{"compound": "ceria (CeO2)", "system": "interstitial Pd (Pd_i)", "method": "HSE06 hybrid DFT", "remark": "a lower state may be missing; a further charge may be stable; this method missed its lab check", "highest stable charge [e]": 4, "lowest stable charge [e]": -1}
{"compound": "Zn4SeS3", "space_group": "P-43m", "system": "interstitial W, an ordered alloy", "method": "DD-RSH-CAM", "remark": "a lower state may be missing; this method missed its lab check", "highest stable charge [e]": 3, "lowest stable charge [e]": -1}
{"compound": "rutile GeO2", "system": "interstitial Mn (Mn_i)", "method": "r²SCAN with HSE06 band edges", "remark": "a lower state may be missing; a further charge may be stable", "highest stable charge [e]": 4, "lowest stable charge [e]": 0.00}
{"compound": "cubic Al4Sb3As", "space_group": "P-43m, no. 215", "system": "C replacing Al (C_Al), ordered alloy", "method": "DD-RSH-CAM", "remark": "this method missed its lab check", "highest stable charge [e]": 1, "lowest stable charge [e]": -1}
{"compound": "B3 AlP", "system": "Nb replacing Al (Nb_Al)", "method": "HSE06 hybrid DFT", "highest stable charge [e]": 2, "lowest stable charge [e]": 0.00}
{"compound": "cubic CaF2", "space_group": "Fm-3m, no. 225", "system": "Bi replacing Ca (Bi_Ca)", "method": "DD-RSH-CAM", "remark": "a further charge may be stable; the carriers may be the host's own; a charge may not be stable", "highest stable charge [e]": 3}
{"compound": "Ge4SeS3", "space_group": "P-1", "system": "Cl on S's site, an ordered alloy, on the 2i site with 3 Ge neighbours at a mean 2.44 Å", "method": "DD-RSH-CAM", "remark": "this method missed its lab check", "highest stable charge [e]": 1, "lowest stable charge [e]": -1}
{"compound": "tetragonal Zn2SnO4", "space_group": "P4_122, no. 91", "system": "interstitial As (As_i)", "method": "r²SCAN with HSE06 band edges", "remark": "a lower state may be missing; the guest may have taken a host atom's site", "highest stable charge [e]": 5}
{"compound": "rock-salt PbSe", "space_group": "Fm-3m, no. 225", "system": "As replacing Pb (As_Pb)", "method": "HSE06 hybrid DFT", "remark": "this method missed its lab check", "highest stable charge [e]": 1, "lowest stable charge [e]": 0.00}
{"compound": "antimonselite (Sb2Se3)", "system": "interstitial Cl (Cl_i)", "method": "HSE06 hybrid DFT", "remark": "a lower state may be missing; the guest may have taken a host atom's site; a further charge may be stable; this method missed its lab check", "highest stable charge [e]": 3}
{"compound": "zinc-blende BAs", "system": "interstitial Ag (Ag_i)", "method": "DD-RSH-CAM", "remark": "a lower state may be missing; this method missed its lab check", "highest stable charge [e]": 1, "lowest stable charge [e]": 0.00}
{"compound": "α-As2Te3", "space_group": "C2/m", "system": "Cd on As's site, on the 4i site with 6 Te neighbours at a mean 2.87 Å", "method": "DD-RSH-CAM", "remark": "this method missed its lab check", "highest stable charge [e]": 0.00, "lowest stable charge [e]": -1}
{"compound": "monoclinic B4C", "space_group": "Cm, no. 8", "system": "interstitial Pt (Pt_i)", "method": "r²SCAN with HSE06 band edges", "remark": "a lower state may be missing", "highest stable charge [e]": 2, "lowest stable charge [e]": -2}
{"compound": "HfZrO4", "space_group": "Cmmm, no. 65", "system": "interstitial Pt (Pt_i)", "method": "r²SCAN with HSE06 band edges", "remark": "a further charge may be stable; a lower state may be missing", "highest stable charge [e]": 4}
{"compound": "galena (PbS)", "system": "Sb replacing Pb (Sb_Pb)", "method": "DD-RSH-CAM", "remark": "a further charge may be stable; this method missed its lab check", "highest stable charge [e]": 1, "lowest stable charge [e]": 0.00}
{"compound": "an adatom of Re on free-standing monolayer 2H-WS2", "method": "HSE06 hybrid DFT", "highest stable charge [e]": 1, "lowest stable charge [e]": -1}
{"compound": "cubic Dy2O3", "system": "Re replacing Dy (Re_Dy), Wyckoff 8a site, 6-fold coordinated by O, mean neighbour distance 2.28 Å", "method": "HSE06 hybrid DFT", "highest stable charge [e]": 4, "lowest stable charge [e]": 0.00}
{"compound": "InAlP2", "space_group": "P-4m2", "system": "Pt on Al's site", "method": "HSE06 hybrid DFT", "highest stable charge [e]": 1, "lowest stable charge [e]": -2}
{"compound": "cubic MgZn3Se4", "space_group": "P-43m, no. 215", "system": "Cr replacing Mg (Cr_Mg), ordered alloy", "method": "DD-RSH-CAM", "remark": "this method missed its lab check", "highest stable charge [e]": 1, "lowest stable charge [e]": -1}
{"compound": "cubic Al8SbAs7", "space_group": "F-43m, no. 216", "system": "Ge replacing As (Ge_As), ordered alloy, 24g site, CN = 4 (Al), mean bond 2.47 Å", "method": "DD-RSH-CAM", "remark": "a further charge may be stable; this method missed its lab check", "highest stable charge [e]": 0.00, "lowest stable charge [e]": -1}
{"compound": "cubic SrTiO3", "space_group": "Pm-3m", "system": "Sc on Ti's site", "method": "r²SCAN with HSE06 band edges", "remark": "a further charge may be stable; this method missed its lab check", "highest stable charge [e]": 1, "lowest stable charge [e]": -1}
{"compound": "Al7BN8", "space_group": "Cm", "system": "Li on B's site, an ordered alloy", "method": "r²SCAN with HSE06 band edges", "remark": "a further charge may be stable", "highest stable charge [e]": 4, "lowest stable charge [e]": -2}
{"compound": "cubic BN", "system": "Pd replacing B (Pd_B)", "method": "DD-RSH-CAM", "highest stable charge [e]": 2, "lowest stable charge [e]": -3}
{"compound": "ZnTe", "space_group": "F-43m", "system": "vanadium (V, which isn't a vacancy) on Zn's site", "method": "HSE06 hybrid DFT", "remark": "this method missed its lab check", "highest stable charge [e]": 1}
{"compound": "1T-HfS2", "system": "Ni replacing Hf (Ni_Hf)", "method": "r²SCAN+rVV10 with HSE06 band edges", "remark": "this method missed its lab check", "highest stable charge [e]": 0.00, "lowest stable charge [e]": -2}
{"compound": "cubic InAl3P4", "space_group": "P-43m, no. 215", "system": "Se replacing P (Se_P), ordered alloy", "method": "r²SCAN with HSE06 band edges", "remark": "a further charge may be stable; this method missed its lab check", "highest stable charge [e]": 1, "lowest stable charge [e]": 0.00}
{"compound": "rutile (TiO2)", "system": "Zn replacing Ti (Zn_Ti)", "method": "DD-RSH-CAM", "remark": "a further charge may be stable", "highest stable charge [e]": 2, "lowest stable charge [e]": -2}
{"compound": "tetragonal HfSiO4", "space_group": "I4_1/amd, no. 141", "system": "interstitial Pt (Pt_i)", "method": "DD-RSH-CAM", "remark": "a further charge may be stable; a lower state may be missing; this method missed its lab check", "highest stable charge [e]": 4, "lowest stable charge [e]": -4}
{"compound": "rhombohedral LaAlO3", "system": "Be replacing La (Be_La)", "method": "DD-RSH-CAM", "remark": "the carriers may be the host's own; a charge may not be stable; this method missed its lab check", "highest stable charge [e]": 1}
{"compound": "B-Nb2O5", "system": "As replacing Nb (As_Nb)", "method": "DD-RSH-CAM", "remark": "the carriers may be the host's own; a charge may not be stable; a further charge may be stable", "highest stable charge [e]": 2}
{"compound": "ferroelectric LiTaO3", "space_group": "R3c, no. 161", "system": "Cu replacing Ta (Cu_Ta)", "method": "HSE06 hybrid DFT", "remark": "a further charge may be stable; the carriers may be the host's own; a charge may not be stable; this method missed its lab check", "highest stable charge [e]": 4}
{"compound": "rutile MgF2", "space_group": "P4_2/mnm, no. 136", "system": "Nb replacing Mg (Nb_Mg)", "method": "HSE06 hybrid DFT", "highest stable charge [e]": 3, "lowest stable charge [e]": 0.00}